{"formula": "GaAs", "sg": "F4̄3m", "case": "ordered alloy with phosphorus at a site fraction x = 1/8 on the arsenic sublattice, electrically neutral F4̄3m cell of Ga₈As₇P, tensile test along [111], fully relaxed apart from the imposed strain", "xc": "DFT (r2SCAN)", "stored elastic energy at 1% elongation [meV atom⁻¹]": 1.0, "stored elastic energy at 2.5% elongation [meV atom⁻¹]": 6.0, "stored elastic energy at 5% elongation [meV atom⁻¹]": 23.7, "stored elastic energy at 7.5% elongation [meV atom⁻¹]": 51.3, "stored elastic energy at 10% elongation [meV atom⁻¹]": 87.1, "stored elastic energy at 12.5% elongation [meV atom⁻¹]": 128.9}